r2SCAN+rVV10 predicts that a slab model of the orthorhombic Pca21 HfO$_2$ (011) surface (free-standing, 6 cation layers) (P ∥ c, OH⁻(ads) on the P+ face and H⁺(ads) on the P− face, 1 of each per 37 Å² cell) (remark: not checked against measurements) has an effective coordination number in cation layer 1 (counted from the polarization's positive face) of 5.6, an effective coordination number in cation layer 2 (counted from the polarization's positive face) of 6.5, an effective coordination number in cation layer 3 (counted from the polarization's positive face) of 6.8, an effective coordination number in cation layer 4 (counted from the polarization's positive face) of 6.7, an effective coordination number in cation layer 5 (counted from the polarization's positive face) of 6.9 and an effective coordination number in cation layer 6 (counted from the polarization's positive face) of 5.3.
r2SCAN+rVV10 predicts that a free-standing (100) film of 8 cation layers cut from tetragonal (P42/nmc) ZrO2 (indexed on a 3.6 × 3.6 × 5.2 Å cell, with 2 H2O taken up on each face per 37 Å² cell) (remark: not checked against measurements) has an effective coordination number in cation layer 1 (counted from the surface, mean of both faces) of 6.3, an effective coordination number in cation layer 2 (counted from the surface, mean of both faces) of 7.0, an effective coordination number in cation layer 3 (counted from the surface, mean of both faces) of 6.5 and an effective coordination number in cation layer 4 (counted from the surface, mean of both faces) of 6.7.
r2SCAN+rVV10 predicts that a slab model of the orthorhombic Pca21 Hf$_{0.5}$Zr$_{0.5}$O$_2$ (111) surface (free-standing, 3 cation layers) ((1×2) slab polarized along c, alternating planes of hafnium and zirconium, 1 O²⁻ per 91 Å² cell taken from the negative face and placed on the positive face) (remark: not checked against measurements) has an effective coordination number in cation layer 1 (counted from the polarization's positive face) of 5.5, an effective coordination number in cation layer 2 (counted from the polarization's positive face) of 6.5 and an effective coordination number in cation layer 3 (counted from the polarization's positive face) of 5.6.